With HSE06@PBE, we obtain for InGa₆AlN₈ (P4̄2m) a calculated smallest direct gap of 2.543 eV.

Calculations on InAlPAs (R3m) (-1.5% biaxial strain in the (0001) plane) with GW (G0W0@PBE) yield a calculated smallest direct gap of 1.510 eV.

Calculations on Na3ClI2 (P-3m1) with PBE+D3 yield a calculated smallest direct gap of 3.435 eV.

Calculations on a sheet of MoS2 (+3.6% biaxial strain in its plane) with revPBE yield a calculated smallest direct gap of 1.326 eV.

With DFT-PBE, we obtain for Cs₂RbTaO₈ (I4̄2m) a calculated smallest direct gap of 3.789 eV.

Calculations on HfSnO4 (P-4m2) with GW (G0W0@PBE) yield a calculated smallest direct gap of 3.353 eV.

With HSEsol, we obtain for ZrHfTi2O8 (P-1) a calculated smallest direct gap of 3.598 eV.

Calculations on Mo₂SSe₃ (P3m1) with PBE0@PBE yield a calculated smallest direct gap of 2.387 eV.

With DFT (LDA), we obtain for Si₂CGe (I4̄2d) a calculated smallest direct gap of 0.484 eV.

Experimentally, CdO (rocksalt, Fm-3m) has a smallest direct gap of 2.35 eV (direct optical gap). Calculations on wurtzite cadmium monoxide (P6₃mc) with DFT-r2SCAN yield a calculated smallest direct gap of 0.163 eV.

With r²SCAN+D4, we obtain for Cs6OBr4 (R-3c) a calculated smallest direct gap of 2.163 eV.

With DFT-PBE, we obtain for CdZnS2 (R3m) a calculated smallest direct gap of 1.262 eV.